Relaxed structures from a DFT study of interstitial H near the interface of amorphous Al2O3 on bixbyite In2O3(001)

They can include metastable forms and reference structures, such as a clean host or a free molecule. Learned potentials proposed many of the starting structures, and made any amorphous part.

A periodic cell (Al44HIn48O138, charge +1), relaxed in r2SCAN:
231
Lattice="10.1571 0 0 0 10.1571 0 0 0 26.5713" pbc="T T T"
O 9.595 3.162 0.014
O 6.544 3.96 0.173
O 1.992 4.537 0.202
O 3.869 9.392 0.338
In 2.638 7.728 0.945
In 0.123 4.927 1.017
In 5.119 5.344 1.021
In 7.556 7.762 1.045
In 7.882 2.619 1.146
In 0.199 9.786 1.064
In 2.688 2.768 1.182
In 5.251 0.507 1.272
H 7.524 5.364 1.865
O 9.299 1.194 2.116
O 1.209 6.405 2.131
O 6.265 8.979 2.145
O 4.157 3.991 2.235
O 6.914 6.031 2.26
O 4.045 6.752 2.303
O 9.028 8.601 2.441
O 1.694 9.124 2.416
O 3.628 1.303 2.537
O 8.715 4.149 2.47
O 6.48 1.656 2.641
O 1.332 3.605 2.628
In 7.818 0.068 3.346
In 2.629 5.196 3.323
In 0.455 7.726 3.645
In 9.969 2.645 3.683
In 5.409 7.776 3.684
In 4.892 2.644 3.757
In 2.612 0.149 3.992
In 7.792 5.16 4.149
O 1.328 1.696 4.838
O 6.423 3.638 4.835
O 9.069 6.782 4.796
O 3.934 8.729 4.768
O 6.735 9.167 4.85
O 8.722 1.246 4.872
O 3.634 4.113 4.903
O 1.703 6.335 4.876
O 6.271 6.416 5.094
O 1.199 9.092 5.203
O 4.07 1.322 5.276
O 9.212 3.99 5.277
In 0.133 0.484 6.241
In 2.668 2.689 6.244
In 5.188 4.883 6.232
In 0.146 5.57 6.244
In 2.628 7.772 6.232
In 7.728 7.776 6.202
In 5.188 9.967 6.23
In 7.756 2.661 6.254
O 6.31 1.351 7.194
O 1.257 4.039 7.215
O 4.092 6.438 7.175
O 9.151 9.107 7.173
O 6.781 4.136 7.54
O 8.699 6.355 7.532
O 3.612 9.197 7.548
O 1.697 1.27 7.586
O 6.384 8.732 7.607
O 9.098 1.714 7.654
O 4.01 3.659 7.673
O 1.315 6.806 7.656
In 7.728 0.154 8.419
In 2.675 5.237 8.448
In 0.483 2.7 8.78
In 5.557 2.711 8.793
In 4.845 7.791 8.761
In 9.93 7.787 8.77
In 2.664 0.17 9.121
In 7.752 5.254 9.095
O 6.408 6.838 9.839
O 6.781 1.291 9.943
O 4 1.743 9.933
O 9.104 3.677 9.866
O 1.315 8.762 9.886
O 8.71 9.216 9.939
O 1.701 4.131 9.99
O 3.624 6.388 9.961
O 6.357 4.076 10.303
O 9.182 6.44 10.323
O 4.081 9.16 10.317
O 1.241 1.371 10.362
In 5.182 0.545 11.335
In 7.785 2.727 11.284
In 0.134 4.895 11.312
In 5.248 5.625 11.294
In 2.671 7.832 11.306
In 7.719 7.802 11.294
In 0.11 10.005 11.314
In 2.668 2.694 11.358
O 4.128 4.056 12.172
O 6.276 9.15 12.233
O 1.23 6.447 12.34
O 9.178 1.39 12.377
O 6.415 1.837 12.622
O 6.802 6.378 12.617
O 9.091 8.777 12.65
O 8.756 4.138 12.653
O 4.025 6.897 12.686
O 1.68 9.212 12.66
O 1.36 3.671 12.768
O 3.619 1.332 12.851
In 7.669 0.158 13.426
In 2.73 5.293 13.395
In 4.931 2.782 13.842
In 0.408 7.759 13.81
In 9.988 2.756 13.937
In 5.504 7.773 13.94
In 7.889 5.338 14.172
In 2.548 0.102 14.281
O 3.887 4.33 14.828
O 8.936 7.005 14.901
O 6.975 8.991 14.874
O 4.152 9.094 15.01
O 1.075 1.46 15.106
O 6.736 3.608 15.068
O 8.688 1.155 15.195
O 5.809 1.296 15.175
O 2.126 6.325 15.24
O 6.121 6.188 15.271
O 9.374 4.197 15.375
O 1.111 8.95 15.436
Al 7.265 2.039 15.78
Al 7.998 8.11 15.934
Al 4.772 0.216 16.065
Al 10.142 0.215 16.102
Al 6.014 4.753 16.238
O 3.35 1.23 16.31
Al 3.105 4.994 16.296
O 1.653 3.936 16.456
Al 1.731 7.373 16.656
Al 1.914 2.145 16.765
Al 0.096 4.816 16.761
O 9.131 9.092 16.915
O 4.646 4.11 17.157
O 0.195 6.546 17.247
O 7.046 7.651 17.34
O 7.474 4.898 17.368
O 0.612 1.129 17.549
O 7.342 2.114 17.545
O 5.65 10.004 17.515
O 3.053 6.268 17.588
O 1.452 8.591 17.982
Al 9.855 8.138 18.325
Al 8.031 3.522 18.414
O 9.802 3.998 18.383
Al 7.466 6.329 18.375
O 2.425 2.826 18.534
Al 5.878 8.451 18.46
Al 4.152 3.233 18.594
Al 6.543 0.883 18.697
O 4.202 8.235 18.946
O 5.948 6.502 19.223
Al 0.738 0.723 19.281
Al 3.821 6.425 19.286
Al 2.591 8.771 19.288
O 5.014 1.837 19.38
O 8.778 6.972 19.412
Al 1.102 3.601 19.482
O 6.84 9.436 19.559
O 9.745 9.521 19.619
O 6.919 3.933 19.702
O 4.21 4.586 19.713
O 2.435 0.292 19.779
O 7.715 1.464 20.022
O 2.206 7.264 20.104
O 0.281 2.187 20.212
Al 5.908 5.285 20.594
Al 8.231 9.874 20.643
O 1.828 4.723 20.654
Al 3.94 1.019 20.764
Al 6.507 2.571 20.903
O 4.392 6.351 21.194
Al 8.508 6.827 21.215
Al 1.555 6.329 21.428
O 3.101 2.432 21.54
Al 3.632 4.226 21.501
Al 9.326 2.292 21.641
O 5.561 1.214 21.723
O 7.261 5.727 21.687
O 5.452 3.93 21.782
O 7.869 8.41 21.778
O 3.742 9.492 21.765
O 10.004 6.176 21.939
O 9.159 0.551 22.031
O 7.796 2.989 22.079
Al 4.004 7.735 22.189
O 0.234 3.395 22.59
O 2.367 7.299 22.736
Al 1.917 2.804 22.938
O 1.483 0.937 22.967
Al 6.913 4.228 23.063
O 2.846 4.455 23.108
Al 2.936 10.142 23.186
Al 6.944 8.312 23.323
Al 10.153 0.05 23.395
Al 9.955 4.985 23.353
Al 5.719 1.176 23.465
O 5.221 7.765 23.5
O 0.126 8.54 23.925
O 6.89 10.018 23.979
O 4.1 0.906 24.123
O 8.424 4.691 24.114
O 6.102 5.382 24.145
O 6.18 2.708 24.166
O 7.953 7.381 24.407
O 0.876 5.848 24.495
Al 1.763 7.624 24.462
O 2.538 9.265 24.611
O 1.707 3.007 24.715
O 9.477 1.017 24.783
Al 4.875 6.423 24.842
Al 2.444 4.783 25.024
Al 7.5 5.796 25.211
O 3.163 6.734 25.316
Al 7.91 0.334 25.368
Al 9.47 7.746 25.365
Al 0.459 2.171 25.604
Al 5.35 3.167 25.641
O 4.245 4.568 25.61
Al 3.225 0.399 25.739
O 6.047 6.753 26.255
O 0.893 8.024 26.299
O 8.622 9.125 26.284
O 4.232 1.923 26.448
O 6.919 1.118 26.534
O 8.796 6.314 26.508
O 1.579 1.068 26.553

A periodic cell (Al44HIn48O138, charge +1), relaxed in r2SCAN:
231
Lattice="10.1571 0 0 0 10.1571 0 0 0 26.5713" pbc="T T T"
O 1.552 1.087 0.015
O 6.523 3.974 0.227
O 2.051 4.471 0.172
O 3.878 9.443 0.33
In 0.191 5.221 0.498
In 2.675 7.755 0.917
In 7.941 2.697 1.124
In 7.551 7.737 1.134
In 0.192 9.804 1.08
In 2.65 2.754 1.241
In 5.261 5.391 1.174
In 5.276 0.571 1.251
O 1.175 6.386 2.034
O 9.308 1.26 2.123
O 6.284 9.088 2.132
O 4.14 3.998 2.23
O 8.838 4.384 2.341
O 3.981 6.761 2.295
O 9.052 8.639 2.443
O 1.705 9.121 2.398
O 3.642 1.307 2.548
H 9.801 4.274 2.542
O 6.744 6.29 2.49
O 6.525 1.742 2.622
O 1.265 3.586 2.696
In 7.792 0.089 3.337
In 2.611 5.195 3.277
In 0.471 7.698 3.61
In 5.499 7.707 3.652
In 10.064 2.468 3.8
In 4.907 2.662 3.758
In 2.696 0.076 3.993
In 7.767 5.233 4.061
O 6.464 3.657 4.8
O 1.711 6.311 4.831
O 9.099 6.774 4.789
O 4.002 8.667 4.752
O 6.78 9.139 4.846
O 8.762 1.167 4.905
O 1.419 1.593 4.893
O 3.648 4.102 4.904
O 9.22 3.965 5.159
O 6.31 6.411 5.233
O 1.244 9.04 5.191
O 4.132 1.294 5.268
In 7.784 2.658 6.228
In 5.219 4.866 6.239
In 0.158 5.532 6.203
In 2.668 7.726 6.21
In 7.754 7.745 6.22
In 5.236 9.926 6.219
In 0.193 0.404 6.288
In 2.727 2.658 6.257
O 6.35 1.333 7.177
O 1.268 4.003 7.186
O 4.098 6.407 7.19
O 9.184 9.065 7.196
O 6.812 4.095 7.541
O 8.739 6.307 7.531
O 3.638 9.172 7.535
O 1.735 1.248 7.603
O 9.133 1.693 7.635
O 1.333 6.772 7.627
O 6.415 8.72 7.624
O 4.038 3.639 7.681
In 7.756 0.14 8.417
In 2.684 5.219 8.439
In 0.503 2.679 8.775
In 5.587 2.682 8.787
In 9.96 7.744 8.772
In 4.861 7.77 8.756
In 2.694 0.142 9.124
In 7.77 5.228 9.093
O 6.425 6.814 9.833
O 6.804 1.269 9.943
O 4.022 1.725 9.934
O 9.121 3.651 9.868
O 1.335 8.737 9.882
O 8.733 9.193 9.939
O 1.714 4.112 9.98
O 3.636 6.369 9.963
O 6.371 4.057 10.302
O 9.195 6.417 10.326
O 4.101 9.139 10.319
O 1.26 1.349 10.363
In 5.197 0.531 11.336
In 7.797 2.711 11.286
In 0.147 4.874 11.31
In 5.26 5.608 11.289
In 2.685 7.814 11.306
In 7.731 7.787 11.288
In 0.123 9.987 11.31
In 2.681 2.677 11.354
O 4.136 4.044 12.173
O 6.289 9.136 12.232
O 1.236 6.433 12.34
O 9.191 1.376 12.378
O 6.425 1.825 12.625
O 6.809 6.368 12.614
O 8.763 4.127 12.654
O 4.035 6.885 12.688
O 9.101 8.762 12.65
O 1.689 9.195 12.661
O 1.369 3.657 12.764
O 3.625 1.323 12.851
In 7.684 0.146 13.424
In 2.735 5.285 13.393
In 4.934 2.778 13.84
In 0.415 7.745 13.814
In 9.99 2.752 13.936
In 5.507 7.774 13.936
In 7.89 5.335 14.169
In 2.545 0.097 14.278
O 3.888 4.334 14.832
O 8.936 7.001 14.904
O 6.976 8.992 14.875
O 4.151 9.095 15.008
O 1.072 1.456 15.105
O 6.731 3.612 15.068
O 8.685 1.155 15.196
O 5.803 1.3 15.18
O 2.116 6.329 15.241
O 6.124 6.197 15.271
O 9.367 4.191 15.376
O 1.108 8.947 15.442
Al 7.262 2.042 15.778
Al 7.993 8.104 15.937
Al 4.763 0.221 16.063
Al 10.136 0.214 16.103
Al 6.005 4.761 16.234
O 3.343 1.236 16.313
Al 3.095 5.001 16.295
O 1.644 3.94 16.453
Al 1.717 7.38 16.659
Al 1.905 2.149 16.762
Al 0.085 4.821 16.758
O 9.124 9.092 16.917
O 4.637 4.123 17.158
O 0.182 6.55 17.252
O 7.04 7.659 17.35
O 7.46 4.911 17.371
O 0.602 1.135 17.548
O 7.332 2.122 17.544
O 5.634 10.01 17.516
O 3.034 6.275 17.594
O 1.439 8.592 17.994
Al 9.842 8.145 18.332
Al 8.015 3.533 18.412
O 9.787 4.005 18.38
Al 7.456 6.338 18.387
O 2.41 2.837 18.533
Al 5.863 8.46 18.463
Al 4.136 3.245 18.592
Al 6.526 0.897 18.694
O 4.184 8.243 18.951
O 5.935 6.52 19.233
Al 0.722 0.736 19.282
Al 3.8 6.437 19.29
Al 2.575 8.784 19.3
O 5 1.85 19.379
O 8.77 6.982 19.428
Al 1.084 3.613 19.476
O 6.822 9.456 19.556
O 9.728 9.536 19.621
O 6.9 3.945 19.7
O 4.19 4.603 19.707
O 2.42 0.308 19.777
O 7.699 1.484 20.028
O 2.19 7.287 20.135
O 0.263 2.202 20.213
O 1.799 4.741 20.65
Al 5.892 5.3 20.593
Al 8.211 9.889 20.638
Al 3.919 1.029 20.76
Al 6.482 2.589 20.903
O 4.361 6.352 21.207
Al 8.491 6.848 21.236
Al 1.536 6.338 21.447
O 3.084 2.454 21.517
Al 3.614 4.249 21.488
Al 9.286 2.305 21.628
O 5.533 1.235 21.727
O 7.251 5.734 21.677
O 5.429 3.948 21.778
O 7.83 8.435 21.77
O 3.713 9.493 21.766
O 9.129 0.568 22.028
O 9.989 6.194 21.98
O 7.765 3.008 22.091
Al 3.968 7.736 22.208
O 0.202 3.391 22.602
O 2.336 7.289 22.784
O 1.471 0.934 22.915
Al 1.894 2.792 22.9
Al 6.881 4.261 23.064
O 2.808 4.462 23.088
Al 2.922 10.149 23.192
Al 6.871 8.388 23.302
Al 10.142 0.075 23.373
Al 9.936 4.978 23.367
Al 5.691 1.237 23.469
O 5.17 7.814 23.518
O 0.109 8.564 23.907
O 6.863 10.085 23.975
O 4.08 0.93 24.119
O 8.392 4.754 24.117
O 6.082 5.464 24.099
O 6.147 2.769 24.174
O 7.905 7.489 24.373
Al 1.744 7.656 24.513
O 0.868 5.749 24.585
O 2.489 9.315 24.634
O 1.746 2.947 24.686
O 9.479 1.04 24.773
Al 4.835 6.409 24.897
Al 2.49 4.703 24.983
Al 7.455 5.912 25.149
Al 9.392 7.889 25.339
Al 7.891 0.395 25.363
O 3.141 6.798 25.377
O 4.261 4.617 25.546
Al 0.468 2.183 25.597
Al 3.218 0.446 25.743
Al 5.34 3.207 25.676
O 6.053 6.758 26.268
O 0.845 7.999 26.273
O 8.586 9.202 26.315
O 8.751 6.428 26.419
O 6.923 1.229 26.506
O 4.204 1.966 26.451
O 9.621 3.256 26.52

A periodic cell (Al44HIn48O138, net moment 1 μB), relaxed in r2SCAN:
231
Lattice="10.1571 0 0 0 10.1571 0 0 0 26.5713" pbc="T T T"
O 6.531 3.984 0.208
O 2.033 4.478 0.163
O 3.877 9.435 0.319
In 0.171 5.204 0.554
In 2.666 7.754 0.926
In 7.936 2.698 1.128
In 7.556 7.736 1.136
In 0.192 9.81 1.083
In 2.651 2.762 1.236
In 5.268 5.392 1.179
In 5.272 0.566 1.252
O 1.179 6.395 2.041
O 9.307 1.266 2.118
O 6.284 9.088 2.127
O 4.143 3.996 2.223
O 8.85 4.427 2.31
O 3.982 6.761 2.287
O 9.054 8.64 2.437
O 1.706 9.126 2.394
O 3.641 1.308 2.539
O 6.746 6.29 2.486
O 6.528 1.746 2.612
H 9.791 4.271 2.572
O 1.262 3.592 2.687
In 7.792 0.09 3.341
In 2.615 5.198 3.285
In 0.469 7.703 3.619
In 5.497 7.708 3.655
In 10.078 2.455 3.804
In 4.91 2.661 3.758
In 2.701 0.076 3.993
In 7.767 5.234 4.06
O 6.467 3.656 4.799
O 1.711 6.311 4.837
O 9.098 6.775 4.791
O 4 8.668 4.755
O 6.778 9.139 4.847
O 8.767 1.159 4.91
O 1.43 1.591 4.897
O 3.651 4.102 4.903
O 9.225 3.962 5.142
O 6.31 6.412 5.232
O 1.244 9.04 5.193
O 4.138 1.296 5.266
In 7.787 2.656 6.226
In 5.221 4.869 6.24
In 0.159 5.528 6.203
In 2.669 7.726 6.214
In 7.755 7.744 6.221
In 5.238 9.928 6.221
In 0.196 0.4 6.293
In 2.733 2.658 6.261
O 6.35 1.333 7.185
O 1.269 4.001 7.192
O 4.101 6.407 7.197
O 9.186 9.062 7.206
O 6.814 4.093 7.544
O 8.743 6.305 7.536
O 3.64 9.173 7.542
O 1.737 1.249 7.61
O 9.133 1.694 7.641
O 1.337 6.77 7.636
O 6.419 8.721 7.631
O 4.038 3.64 7.688
In 7.759 0.139 8.418
In 2.686 5.218 8.441
In 0.503 2.679 8.775
In 5.589 2.681 8.785
In 9.963 7.741 8.773
In 4.865 7.769 8.755
In 2.697 0.141 9.125
In 7.773 5.226 9.091
O 6.426 6.813 9.841
O 4.025 1.726 9.945
O 9.125 3.652 9.877
O 1.336 8.737 9.892
O 8.733 9.195 9.95
O 6.807 1.267 9.953
O 1.717 4.113 9.991
O 3.639 6.365 9.974
O 6.374 4.054 10.311
O 9.195 6.419 10.336
O 4.103 9.137 10.328
O 1.262 1.351 10.372
In 5.203 0.529 11.332
In 7.8 2.709 11.286
In 0.15 4.875 11.31
In 5.262 5.607 11.287
In 2.687 7.812 11.305
In 7.732 7.786 11.286
In 0.123 9.987 11.307
In 2.683 2.678 11.354
O 4.14 4.044 12.184
O 6.289 9.134 12.241
O 9.197 1.376 12.389
O 1.238 6.431 12.35
O 6.431 1.822 12.635
O 6.809 6.37 12.622
O 8.768 4.125 12.662
O 4.035 6.887 12.698
O 9.099 8.764 12.659
O 1.687 9.192 12.668
O 1.378 3.657 12.78
O 3.627 1.324 12.864
In 7.688 0.145 13.422
In 2.741 5.285 13.395
In 4.937 2.78 13.836
In 0.412 7.746 13.812
In 9.994 2.752 13.935
In 5.51 7.778 13.933
In 7.893 5.336 14.168
In 2.545 0.095 14.274
O 3.908 4.35 14.842
O 8.938 7 14.914
O 6.973 8.999 14.882
O 4.148 9.097 15.019
O 1.075 1.454 15.113
O 6.734 3.614 15.069
O 8.686 1.154 15.205
O 5.798 1.308 15.191
O 2.115 6.325 15.249
O 6.13 6.207 15.279
O 9.368 4.188 15.383
O 1.108 8.943 15.449
Al 7.263 2.044 15.777
Al 7.989 8.104 15.937
Al 4.76 0.226 16.068
Al 10.135 0.213 16.104
Al 5.995 4.762 16.225
O 3.344 1.239 16.335
Al 3.096 5.006 16.298
O 1.648 3.941 16.457
Al 1.716 7.387 16.656
Al 1.902 2.147 16.764
Al 0.089 4.823 16.758
O 9.123 9.09 16.919
O 4.637 4.123 17.165
O 0.187 6.55 17.258
O 7.454 4.912 17.368
O 7.038 7.665 17.352
O 7.332 2.121 17.545
O 5.634 10.011 17.519
O 0.597 1.135 17.551
O 3.038 6.28 17.596
O 1.437 8.596 17.995
Al 9.841 8.142 18.331
Al 8.011 3.536 18.405
O 9.784 4.007 18.379
Al 7.45 6.339 18.382
O 2.406 2.835 18.537
Al 5.86 8.462 18.464
Al 4.132 3.242 18.592
Al 6.525 0.897 18.694
O 4.183 8.247 18.954
O 5.928 6.518 19.227
Al 0.719 0.733 19.282
Al 3.8 6.438 19.29
Al 2.573 8.783 19.302
O 4.997 1.848 19.378
O 8.764 6.982 19.423
Al 1.079 3.611 19.475
O 6.82 9.455 19.557
O 9.725 9.533 19.622
O 6.897 3.942 19.695
O 4.187 4.601 19.707
O 2.416 0.307 19.777
O 7.695 1.481 20.027
O 2.187 7.282 20.127
O 0.258 2.2 20.209
O 1.796 4.741 20.641
Al 5.89 5.298 20.591
Al 8.209 9.888 20.64
Al 3.918 1.027 20.762
Al 6.48 2.588 20.901
O 4.362 6.356 21.201
Al 8.488 6.849 21.231
Al 1.536 6.335 21.445
O 3.081 2.453 21.513
Al 3.612 4.246 21.485
Al 9.286 2.305 21.627
O 5.532 1.234 21.725
O 7.25 5.733 21.666
O 5.427 3.946 21.773
O 7.829 8.434 21.766
O 3.712 9.494 21.759
O 9.129 0.567 22.023
O 9.986 6.192 21.965
O 7.764 3.006 22.085
Al 3.969 7.737 22.208
O 0.201 3.396 22.589
O 2.332 7.298 22.768
O 1.469 0.936 22.91
Al 1.892 2.799 22.899
Al 6.88 4.253 23.066
O 2.804 4.467 23.074
Al 2.917 10.147 23.188
Al 6.874 8.383 23.304
Al 10.14 0.076 23.374
Al 9.933 4.981 23.361
Al 5.69 1.232 23.469
O 5.173 7.814 23.511
O 0.104 8.566 23.897
O 6.866 10.083 23.969
O 4.075 0.928 24.11
O 8.389 4.747 24.109
O 6.083 5.462 24.088
O 6.143 2.768 24.165
O 7.91 7.477 24.364
Al 1.737 7.648 24.505
O 0.866 5.765 24.553
O 2.491 9.306 24.624
O 1.735 2.962 24.676
O 9.476 1.046 24.763
Al 4.834 6.392 24.896
Al 2.482 4.727 24.984
Al 7.453 5.904 25.153
O 3.135 6.774 25.343
Al 9.395 7.88 25.337
Al 7.892 0.396 25.362
O 4.258 4.606 25.535
Al 0.467 2.187 25.594
Al 3.214 0.441 25.741
Al 5.34 3.201 25.675
O 6.05 6.752 26.256
O 0.85 7.994 26.258
O 8.587 9.199 26.303
O 4.204 1.962 26.442
O 8.754 6.423 26.413
O 6.915 1.235 26.492
O 9.611 3.25 26.512
O 1.556 1.087 26.566

A periodic cell (Al44HIn48O138, net moment 1 μB), relaxed in r2SCAN:
231
Lattice="10.1571 0 0 0 10.1571 0 0 0 26.5713" pbc="T T T"
O 9.597 3.164 0
O 6.561 3.975 0.138
O 1.991 4.53 0.186
O 3.873 9.389 0.32
In 2.636 7.731 0.949
In 0.128 4.925 1.02
In 5.129 5.347 1.02
In 7.56 7.76 1.045
In 7.884 2.623 1.139
In 0.198 9.789 1.063
In 2.694 2.769 1.181
In 5.252 0.504 1.267
H 7.542 5.355 1.864
O 9.3 1.198 2.104
O 1.21 6.409 2.124
O 6.267 8.981 2.135
O 4.167 3.987 2.222
O 6.92 6.024 2.244
O 4.046 6.751 2.288
O 9.032 8.602 2.427
O 1.696 9.127 2.404
O 3.631 1.302 2.525
O 8.717 4.152 2.458
O 6.485 1.662 2.623
O 1.335 3.611 2.617
In 7.819 0.07 3.344
In 2.637 5.201 3.323
In 0.455 7.727 3.644
In 9.973 2.647 3.68
In 5.407 7.778 3.685
In 4.899 2.644 3.753
In 2.615 0.151 3.988
In 7.795 5.162 4.148
O 1.333 1.699 4.832
O 6.428 3.636 4.832
O 9.071 6.783 4.793
O 3.932 8.734 4.767
O 6.736 9.172 4.848
O 8.726 1.246 4.868
O 3.639 4.114 4.897
O 1.705 6.336 4.873
O 6.275 6.417 5.093
O 1.199 9.093 5.197
O 4.074 1.326 5.27
O 9.218 3.989 5.27
In 0.135 0.482 6.237
In 2.671 2.691 6.239
In 5.191 4.887 6.229
In 0.15 5.57 6.24
In 2.63 7.774 6.23
In 7.73 7.777 6.199
In 5.191 9.97 6.228
In 7.759 2.661 6.251
O 6.31 1.353 7.198
O 1.259 4.039 7.217
O 4.095 6.441 7.179
O 9.156 9.107 7.178
O 6.784 4.135 7.542
O 8.706 6.355 7.534
O 1.699 1.271 7.585
O 6.389 8.734 7.61
O 3.615 9.2 7.551
O 9.099 1.714 7.656
O 4.011 3.661 7.674
O 1.321 6.807 7.659
In 7.731 0.154 8.415
In 2.678 5.238 8.445
In 0.485 2.7 8.774
In 5.559 2.712 8.787
In 4.848 7.791 8.756
In 9.934 7.787 8.766
In 2.667 0.171 9.116
In 7.755 5.253 9.09
O 6.41 6.836 9.842
O 6.785 1.289 9.949
O 4.003 1.744 9.94
O 9.108 3.677 9.871
O 1.316 8.763 9.892
O 8.711 9.218 9.945
O 1.705 4.133 9.997
O 3.628 6.386 9.968
O 6.361 4.074 10.308
O 9.183 6.442 10.33
O 4.083 9.159 10.321
O 1.244 1.373 10.365
In 5.188 0.543 11.327
In 7.788 2.725 11.279
In 0.138 4.896 11.306
In 5.25 5.624 11.288
In 2.674 7.831 11.301
In 7.721 7.801 11.287
In 0.11 10.006 11.306
In 2.67 2.694 11.354
O 4.133 4.055 12.178
O 6.276 9.147 12.238
O 1.232 6.445 12.346
O 9.184 1.39 12.384
O 6.422 1.833 12.628
O 6.803 6.38 12.622
O 8.762 4.136 12.657
O 4.025 6.899 12.692
O 9.089 8.779 12.654
O 1.678 9.209 12.664
O 1.369 3.671 12.778
O 3.62 1.333 12.859
In 7.673 0.156 13.42
In 2.736 5.293 13.393
In 4.934 2.783 13.834
In 0.405 7.759 13.803
In 9.992 2.756 13.932
In 5.507 7.776 13.933
In 7.892 5.339 14.166
In 2.549 0.099 14.274
O 3.905 4.343 14.833
O 8.938 7.003 14.906
O 6.973 8.997 14.877
O 4.149 9.092 15.016
O 1.077 1.456 15.109
O 6.739 3.608 15.065
O 8.689 1.151 15.2
O 5.803 1.301 15.183
O 2.126 6.319 15.245
O 6.127 6.196 15.275
O 9.374 4.191 15.379
O 1.111 8.943 15.44
Al 7.266 2.039 15.775
Al 7.994 8.108 15.931
Al 4.769 0.217 16.066
Al 10.14 0.212 16.099
Al 6.005 4.753 16.226
O 3.35 1.23 16.325
Al 3.105 4.997 16.294
O 1.656 3.934 16.456
Al 1.728 7.378 16.648
Al 1.91 2.142 16.762
Al 0.099 4.816 16.757
O 9.13 9.088 16.915
O 4.646 4.108 17.158
O 0.198 6.545 17.248
O 7.046 7.652 17.341
O 7.468 4.897 17.362
O 0.607 1.127 17.548
O 7.342 2.11 17.541
O 5.647 9.999 17.515
O 3.053 6.269 17.588
O 1.45 8.591 17.982
Al 9.854 8.133 18.322
Al 8.027 3.522 18.404
O 9.799 3.997 18.378
Al 7.463 6.327 18.369
O 2.421 2.822 18.532
Al 5.874 8.447 18.46
Al 4.147 3.228 18.589
Al 6.542 0.879 18.692
O 4.198 8.233 18.948
O 5.945 6.5 19.218
Al 0.735 0.718 19.277
Al 3.814 6.422 19.284
Al 2.587 8.767 19.289
O 5.012 1.832 19.374
O 8.776 6.969 19.407
Al 1.097 3.597 19.476
O 6.837 9.432 19.557
O 9.742 9.517 19.616
O 6.915 3.927 19.693
O 4.207 4.583 19.706
O 2.431 0.289 19.774
O 7.712 1.458 20.016
O 2.199 7.258 20.098
O 0.276 2.182 20.204
O 1.824 4.722 20.641
Al 5.906 5.281 20.587
Al 8.228 9.869 20.641
Al 3.939 1.014 20.759
Al 6.504 2.567 20.896
O 4.388 6.349 21.186
Al 8.506 6.823 21.211
Al 1.553 6.323 21.427
O 3.099 2.429 21.528
Al 3.631 4.222 21.491
Al 9.323 2.287 21.634
O 5.561 1.209 21.716
O 7.261 5.721 21.672
O 5.45 3.925 21.771
O 7.867 8.405 21.771
O 3.74 9.488 21.754
O 10.001 6.169 21.929
O 9.156 0.547 22.024
O 7.794 2.986 22.069
Al 4.001 7.731 22.188
O 0.231 3.393 22.575
O 2.36 7.303 22.725
O 1.481 0.934 22.948
Al 1.915 2.803 22.927
Al 6.911 4.219 23.059
O 2.84 4.455 23.088
Al 2.932 10.138 23.176
Al 9.95 4.979 23.348
Al 6.944 8.306 23.321
Al 10.153 0.048 23.389
Al 5.718 1.17 23.459
O 5.221 7.764 23.49
O 0.12 8.538 23.911
O 6.893 10.016 23.968
O 4.098 0.904 24.107
O 6.175 2.708 24.149
O 8.42 4.681 24.105
O 6.103 5.383 24.125
O 7.955 7.367 24.392
O 0.874 5.84 24.477
Al 1.758 7.622 24.462
O 2.536 9.264 24.599
O 1.706 3.005 24.697
O 9.479 1.021 24.768
Al 4.874 6.407 24.835
Al 2.446 4.787 25.016
Al 7.494 5.784 25.214
O 3.16 6.719 25.282
Al 7.914 0.336 25.361
Al 9.466 7.741 25.357
Al 0.464 2.172 25.598
Al 5.354 3.165 25.634
O 4.248 4.564 25.591
Al 3.225 0.4 25.732
O 6.046 6.749 26.237
O 0.898 8.01 26.274
O 8.623 9.124 26.268
O 4.235 1.923 26.432
O 1.583 1.066 26.534
O 6.916 1.132 26.51
O 8.796 6.313 26.494
